With rev-vdW-DF2, we obtain for a neutral vacancy on the Zr sublattice (site 1 of 2) in trigonal HfZrSe2Te2 (P3m1, No. 156) (48-atom supercell, referenced to the pure elements) (remark: doubtful: it includes the strain energy of another functional's geometry) a defect formation energy of 4.92 eV. With r2SCAN+rVV10, we obtain for monoclinic WMoSTe3 (P21/m, No. 11) a threshold energy for strong absorption (10 per micrometer) of 1.450 eV, a 589 nm reflectivity of 44.32 %, an index of refraction n for 589 nm light of 4.536, an optical constant k at λ = 589 nm of 1.393, an index of refraction n for 193 nm light of 1.469 and an optical constant k at λ = 193 nm of 1.967. Calculations on monoclinic MoVPt2Se8 (P2, No. 3) with r2SCAN+rVV10 (remark: doubtful) yield a volume of 21.5 Å³ per atom. Calculations on monoclinic CaH2PbO2Br2 (Cm, No. 8) with r2SCAN+rVV10 (remark: doubtful: it includes the strain energy of another functional's geometry) yield a formation energy per atom of -1.77 eV per atom.